PBEsol run on Ta8Ir [I4/mmm], neutral point defect V(Ta) (14-fold site), periodic cell with 27 atoms finished: density of states within about 0.4 eV of the Fermi level = 0.977 states/eV per atom
MS-B86bl run on CaLa2Cu4Si4 [Immm] finished: density of states within about 0.4 eV of the Fermi level = 0.426 states/eV per atom
r2SCAN run on TiV2MoO6 [R3], point defect Sc(Ti), 1 in every 4 substituted (remark: doubtful) finished: net spin moment of the cell = 7 μB, largest spin moment on one atom = 2.028 μB
LDA run on Zr5P2S4 [R-3m], neutral point defect V(S) (6-fold site), vs. pure elements, 33 atoms/cell (remark: doubtful: it includes the strain energy of another functional's geometry) finished: defect formation energy = 5.12 eV
HSE06 run on Ca2Mg10AlIn2Ga [C2] (remark: doubtful: the cell and its end members may not have kept one structure) finished: energy of mixing from CaMg5InGa and CaMg5AlIn in the C2/c structure = 1.313 meV/atom
MACE-MPA-0 (machine-learned potential) run on NiPd7Cu2 [Amm2] finished: energy of formation = -0.04 eV per atom
HSE06 run on TiMoC [I41md], (110) facet, 7.5 Å thick film finished: density of states within about 0.2 eV of the Fermi level = 0.279 states/eV per atom
r2SCAN+D3(BJ)-ATM run on Ca3ZnAl3Sn2 [P31m], Ge substituting for Sn, 1 in 12 finished: substitution energy = -0.15 eV
r2SCAN run on LaYO3 [P6/mmm], N substituting for O, 1 in 18 finished: lattice constant a = 6.133 Å, lattice constant c = 6.362 Å, mean distance from the doped site to its 4 nearest neighbours = 2.431 Å, change in volume per atom = 0.829 %
PBEsol run on Mn2Fe5Co [R3m], (11-20) facet, 6.0 Å thick film (remark: doubtful) finished: work function = 4.16 eV
HISS run on Tl2PtCl5Br [I4mm], (100) surface, 6.9 Å film finished: calculated band gap = 3.50 eV
r2SCAN+SOC run on Mg4Bi3 [I-43d], neutral Bi interstitial, 28-atom cell, Bi-rich (remark: doubtful: it includes the strain energy of another functional's geometry) finished: defect formation energy = 1.76 eV
r2SCAN run on YPtAg [Cmcm], (010) facet, 4.8 Å thick film finished: surface energy = 1.57 J/m²
r2SCAN+rVV10 run on PbRu2O6 [P-31m], neutral Pb-on-Ru antisite, 27-atom cell, from the pure elements (remark: doubtful: the cells may be in different spin or electronic states, so their differences needn't come from the stated change) finished: defect formation energy = -0.26 eV
PET-MAD-S 1.6 (machine-learned potential) run on Hf3Zr5N8 [P-1], neutral point defect V(Zr) (site 2 of 3), vs. pure elements, 32 atoms/cell finished: defect formation energy = 2.43 eV
MACE-MPA-0 (machine-learned potential) run on Sr2Ir3AgGa4 [P-4m2], neutral point defect O(i), vs. pure elements, 30 atoms/cell finished: defect formation energy = -1.91 eV
PET-OMat-S (machine-learned potential) run on LiTaCoAl [F-43m] finished: longitudinal speed of sound in a polycrystal = 5.650 km/s, transverse speed of sound in a polycrystal = 3.293 km/s, elastic Debye temperature = 460.8 K
r2SCAN run on Ru3CoAl4 [P4/mmm], neutral point defect V(Al) (8-fold site), vs. pure elements, 32 atoms/cell finished: defect formation energy = 4.71 eV
r2SCAN+SOC run on In2GaBSb4 [Pmm2], neutral point defect Ga(In), periodic cell with 32 atoms finished: density of states within about 0.4 eV of the Fermi level = 0.061 states/eV per atom
r2SCAN run on InGaSeTe, two-dimensional structure (remark: doubtful) finished: electron affinity = 4.71 eV
r2SCAN run on La2Ti2SiO9 [C2/m], point defect Mn(Ti) (site 1 of 2), 1 in every 4 substituted finished: substitution energy = 3.71 eV
HSE06 run on ZrCo4P2 [P42/mnm], (001) facet, 8.7 Å thick film finished: calculated band gap = 0.00 eV
r2SCAN run on RuN2 [Pnnm], Br substituting for N, 1 in 16 finished: lattice constant a = 4.128 Å, lattice constant b = 4.974 Å, lattice constant c = 2.823 Å, mean distance from the doped site to its nearest neighbour = 2.012 Å, change in volume per atom = 7.633 %
r2SCAN+SOC run on TaW4Mo4 [I4/mmm], (100) facet, 18.9 Å thick film finished: work function = 4.14 eV